First-principles data

Task: estimate the r2SCAN+rVV10 result for La- and V-codoped o-HfO2 (Pca2₁), La at 6.25% and V at 6.25% of the cation sublattice (zero stress, one Hf28La2V2O64 special quasirandom structure (SQS)) (remark: linear only in small fields).
Answer: direction-averaged clamped-strain static permittivity 29.6, static dielectric constant along the long a axis at fixed strain 28.4, static relative permittivity εr along the b axis at constant strain 27.9 and clamped static relative permittivity along the polar axis c 32.4